Calculated properties

With HSE06-D3(BJ)//r2SCAN+rVV10, we obtain for the reaction Al* + F* + Hacnac(g) → Al(acnac)* + HF(g) (acnac = 4-iminopent-2-en-2-olate) at a top Al atom (originally bonded to 6 F) on six-coordinate site of α-AlF3(01-12) (1.92 nm² cell) (remark: not checked against measurements) a ligand-uptake reaction energy of -0.97 eV.

With HSE06-D3(BJ)//r2SCAN+rVV10, we obtain for the reaction Zr* + F* + iPrOH(g) → Zr(OiPr)* + HF(g) at a top Zr atom (originally bonded to 6 F) on β-ZrF4 (100) facet (1.54 nm² cell) (remark: not checked against measurements) a ligand-uptake reaction energy of -0.26 eV.

With rev-vdW-DF2//r2SCAN+rVV10, we obtain for the reaction Sc* + CO(g) → Sc(CO)* at a top Sc atom (originally bonded to 6 F) on ScF3(100) (6-fold coordinated site) (1.62 nm² cell) (remark: not checked against measurements; a state may be metastable) a ligand-uptake reaction energy of -0.24 eV.

With r2SCAN+rVV10, we obtain for the reaction Ga(CF3COO)* + F* + CF3COOH(g) → Ga(CF3COO)2* + HF(g) at a top Ga atom (originally bonded to 3 F and 2 O) on fluorinated beta-Ga2O3(010), 11.6 F/nm² (1.37 nm² cell) (remark: not checked against measurements; the surface is metastable, as it has a lower form) a ligand-uptake reaction energy of -0.45 eV.

Calculations on the reaction Zr* + F* + CH3OH(g) → Zr(OCH3)* + HF(g) at a top Zr atom (originally bonded to 6 F; already out on the surface, 6.4 Å from its lattice site) on fluorinated (-111) surface of monoclinic ZrO2 with 18.0 F atoms per nm² (in a rebuilt form of the surface, 1.33 nm² cell) with RPBE//r2SCAN+rVV10 (remark: not checked against measurements; includes a rearrangement of the surface; the surface has many rebuilt forms, and lower ones may exist; the surface is metastable, as it has a lower form) yield a ligand-uptake reaction energy of 2.51 eV.

With rev-vdW-DF2//r2SCAN+rVV10, we obtain for the reaction AlCl3(NMe3)* + NMe3(g) → AlCl3(NMe3)2* at a top Al atom (originally bonded to 3 O) on bare (0001) face of alpha-phase Al2O3 (1.37 nm² cell) (remark: not checked against measurements; a state may be metastable) a ligand-uptake reaction energy of -0.21 eV.

Calculations on the reaction Co(CH3COO)* + CH3COOH(g) → Co(CH3COO)2* + H* (on O) at a top Co atom (originally bonded to 5 O) on bare CoO(100) (1.42 nm² cell) with rev-vdW-DF2//r2SCAN+rVV10 (remark: not checked against measurements; its electronic state is in doubt) yield a ligand-uptake reaction energy of -1.76 eV.

With r2SCAN+rVV10, we obtain for the reaction Sn(C2H5)3* + F* + C2H6(g) → Sn(C2H5)4* + HF(g) at a top Sn atom (originally bonded to 5 O and 1 F) on fluorine-terminated rutile SnO2(110) at 9.3 F nm⁻² (1.29 nm² cell) (remark: not checked against measurements; a state may be metastable; sensitive to the slab's thickness) a ligand-uptake reaction energy of 2.61 eV.

Calculations on the reaction Ti(SCH3)3* + CH3SH(g) → Ti(SCH3)4* + H* (on O) at a top Ti atom (originally bonded to 5 O) on (110)-oriented rutile TiO2 with a bare surface (1.15 nm² cell) with rev-vdW-DF2//r2SCAN+rVV10 (remark: not checked against measurements; a state may be metastable; sensitive to the slab's thickness) yield a ligand-uptake reaction energy of -0.42 eV.

With ωB97M-V//r2SCAN+rVV10, we obtain for the reaction Ca* + F* + CH3OH(g) → Ca(OCH3)* + HF(g) at a top Ca atom (originally bonded to 7 F) on (111) facet of CaF2 (1.52 nm² cell) (remark: not checked against measurements) a ligand-uptake reaction energy of 0.80 eV.

With r2SCAN+rVV10, we obtain for the reaction YCl3* + CH3CN(g) → YCl3(CH3CN)* at a top Y atom (originally bonded to 5 O) on bare bixbyite Y2O3(111) (1.94 nm² cell) (remark: not checked against measurements; a state may be metastable) a ligand-uptake reaction energy of -0.04 eV.

Calculations on the reaction In(OH)* + F* + H2O(g) → In(OH)2* + HF(g) at a top In atom (originally bonded to 6 F) on (01-12) facet of InF3 (1.17 nm² cell) with RPBE//r2SCAN+rVV10 (remark: not checked against measurements) yield a ligand-uptake reaction energy of 0.26 eV.

With rev-vdW-DF2//r2SCAN+rVV10, we obtain for the reaction Hf* + N2H4(g) → Hf(N2H4)* at a top Hf atom (originally bonded to 6 F) on (100) facet of HfF4 (1.52 nm² cell) (remark: not checked against measurements) a ligand-uptake reaction energy of -1.77 eV.

Calculations on the reaction Cu(N2H4)* + N2H4(g) → Cu(N2H4)2* at a top Cu atom (originally bonded to 3 Cl) on CuCl(110) (1.60 nm² cell) with RPBE//r2SCAN+rVV10 (remark: not checked against measurements; the whole slab distorted, so it may not be the real surface) yield a ligand-uptake reaction energy of -0.38 eV.

With RPBE//r2SCAN+rVV10, we obtain for the reaction BaI* + F* + HI(g) → BaI2* + HF(g) at a top Ba atom (originally bonded to 7 F) on (111) facet of BaF2 (1.48 nm² cell) (remark: not checked against measurements; a state may be metastable) a ligand-uptake reaction energy of 0.09 eV.

With ωB97M-V//r2SCAN+rVV10, we obtain for the reaction Sr(CO)* + CO(g) → Sr(CO)2* at a top Sr atom (originally bonded to 7 F) on (111) facet of SrF2 (1.29 nm² cell) (remark: not checked against measurements; a state may be metastable) a ligand-uptake reaction energy of 1.77 eV.

With ωB97M-V//r2SCAN+rVV10, we obtain for the reaction Zn(PEt3)* + PEt3(g) → Zn(PEt3)2* at a top Zn atom (originally bonded to 4 Cl) on (100)-oriented δ-ZnCl2 surface (1.82 nm² cell) (remark: not checked against measurements) a ligand-uptake reaction energy of -0.91 eV.

With RPBE//r2SCAN+rVV10, we obtain for the reaction Al(OCH3)2* + F* + Si(CH3)3(OCH3)(g) → Al(OCH3)3* + SiF(CH3)3(g) at a top Al atom (originally bonded to 3 N and 3 F) on AlN(0001) with 75 % F coverage relative to top-layer Al (1.33 nm² cell) (remark: not checked against measurements; a state may be metastable; the polar slab has an unscreened field) a ligand-uptake reaction energy of -0.10 eV.

With r2SCAN+rVV10, we obtain for the reaction Hf(CH3)3* + F* + Al(CH3)3(g) → Hf(CH3)4* + AlF(CH3)2(g) at a top Hf atom (originally bonded to 6 F) on HfF4(-111) (1.78 nm² cell) (remark: not checked against measurements) a ligand-uptake reaction energy of 1.13 eV.

Calculations on the reaction Hf(dmae)2* + Cl* + Hdmae(g) → Hf(dmae)3* + HCl(g) (dmae = 2-dimethylaminoethoxide) at a top Hf atom (originally bonded to 4 O and 3 Cl) on chlorinated m-HfO2(-111) with 9.2 Cl/nm² (1.31 nm² cell) with RPBE//r2SCAN+rVV10 (remark: not checked against measurements; includes the strain of a crowded layer; may include a rearrangement of the surface) yield a ligand-uptake reaction energy of 0.84 eV.

Calculations on the reaction Co(CH3)* + F* + CH4(g) → Co(CH3)2* + HF(g) at a top Co atom (originally bonded to 5 F) on (110) facet of CoF2 (1.25 nm² cell) with RPBE//r2SCAN+rVV10 (remark: not checked against measurements; its electronic state is in doubt) yield a ligand-uptake reaction energy of 1.98 eV.

Calculations on the reaction Ga* + F* + Htfac(g) → Ga(tfac)* + HF(g) (tfac = trifluoroacetylacetonate) at a top Ga atom (originally bonded to 5 F) on GaF3(01-12) at its fivefold site (2.01 nm² cell) with HSE06-D3(BJ)//r2SCAN+rVV10 (remark: not checked against measurements) yield a ligand-uptake reaction energy of -0.96 eV.

Calculations on the reaction Y* + F* + Hacac(g) → Y(acac)* + HF(g) at the added Y atom (originally bonded to 6 F) on (010) YF3 with one additional YF3 unit (1.66 nm² cell) with r2SCAN+rVV10 (remark: not checked against measurements) yield a ligand-uptake reaction energy of -0.47 eV.

Calculations on the reaction La* + DME(g) → La(DME)* (DME = 1,2-dimethoxyethane) at a top La atom (originally bonded to 8 Cl) on LaCl3(10-10) (1.96 nm² cell) with r2SCAN+rVV10 (remark: not checked against measurements) yield a ligand-uptake reaction energy of -1.29 eV.

Calculations on the reaction Mn(NMe3)* + NMe3(g) → Mn(NMe3)2* at a top Mn atom (originally bonded to 5 Cl) on MnCl2(10-14) (1.58 nm² cell) with ωB97M-V//r2SCAN+rVV10 (remark: not checked against measurements; a state may be metastable) yield a ligand-uptake reaction energy of -0.40 eV.

Calculations on the reaction Co* + en(g) → Co(en)* (en = ethylenediamine) at the added Co atom (originally bonded to 4 Cl) on (10-14) CoCl2 with one additional CoCl2 unit (1.49 nm² cell) with RPBE//r2SCAN+rVV10 (remark: not checked against measurements; its electronic state is in doubt) yield a ligand-uptake reaction energy of -1.27 eV.

Calculations on the reaction Ag* + Cl* + HBr(g) → AgBr* + HCl(g) at a top Ag atom (originally bonded to 4 Cl) on AgCl(100) (1.81 nm² cell) with rev-vdW-DF2//r2SCAN+rVV10 (remark: not checked against measurements; the whole slab distorted, so it may not be the real surface) yield a ligand-uptake reaction energy of -0.29 eV.

Calculations on the reaction Pb* + F* + SiI4(g) → PbI* + SiFI3(g) at a top Pb atom (originally bonded to 7 F) on β-PbF2 (111) facet (1.35 nm² cell) with r2SCAN+rVV10 (remark: not checked against measurements; may include a rearrangement of the surface) yield a ligand-uptake reaction energy of -1.32 eV.